DFT results

r²SCAN on r²SCAN+rVV10 geometries predicts that a surface W atom (bonded to O and 10 W, and to S of the adsorbate; 1.1 Å below the adsorbate-free surface's top heavy atom) beside the adsorbed product of the step H2S → SH* + H* (H2S dissociates at a bond to H) on W(110)-(2×1)-O (θ = 1/2, 3-fold hollow sites) (surface coverage 0.88 nm⁻²) (remark: the product may have lower forms) has a Bader charge on W in the ground state of 0.53 e and a Bader charge of W with the core hole (hole charge included) of -0.05 e. DFT (r2SCAN) predicts that vacancy-mediated W diffusion in AlRu (space group Pm-3m) (from substitutional W on the Ru sublattice plus an Ru vacancy, the most stable pair having W on an Al site) has a Bader charge of W in the lowest-energy configuration of 0.51 e, a magnetic moment of W in the lowest-energy state of 0 Bohr magnetons, a defect relaxation volume in the ground state of 3.4 Å^3, a minimum W-Ru distance in the ground state of 2.49 Å and a minimum W-Al distance in the ground state of 2.73 Å. DFT (r2SCAN) gives migration of the W interstitial in Si₂Zr (space group Cmcm) (unit cell chosen so that c < a < b) a QTAIM (Bader) net atomic charge of W at the saddle point of -0.26 e, a m_W at the TS of 0 Bohr magnetons, a relaxation volume ΔV_rel at the transition state of 20.0 Å^3, a minimum W-Si distance at the transition state of 2.40 Å and a minimum W-Zr distance at the transition state of 2.75 Å. DFT (r2SCAN) predicts that a N–Re defect pair (N_Se–Re_W) in 2H-Se₂W (2H polytype, experimental lattice constants, charge state 0) has an average Bader charge of 2 W atoms 2.4 Å from the defect center of 1.34 e, a Bader charge of one Se atom 2.5 Å from the defect center of -0.45 e, an average Bader charge of 2 Se atoms 2.7 Å from the defect center of -0.47 e, an average Bader charge of 2 Se atoms 3.3 Å from the defect center of -0.47 e, an average Bader charge of 2 W atoms 3.5 Å from the defect center of 1.12 e and an average Bader charge of 2 Se atoms 3.5 Å from the defect center of -0.55 e. DFT (r2SCAN) gives vacancy-mediated W diffusion in CMo (space group P-6m2) (replacing molybdenum, with a molybdenum-site vacancy as its partner) a Bader charge of W in the lowest-energy configuration of 1.60 e, a magnetic moment of W in the lowest-energy state of 0 Bohr magnetons, a defect relaxation volume in the ground state of -2.1 Å^3 and a minimum W-C distance in the ground state of 2.16 Å. DFT (r2SCAN) predicts that a W-for-Ti substitution (W_Ti) in Si₂Ti (space group Cmcm) has a partial charge on tungsten from Bader analysis of 0.26 e, a local magnetic moment on W of 0 Bohr magnetons, a relaxation volume ΔV_rel of -1.4 Å^3, a shortest tungsten-silicon distance of 2.59 Å and a shortest tungsten-titanium distance of 3.37 Å.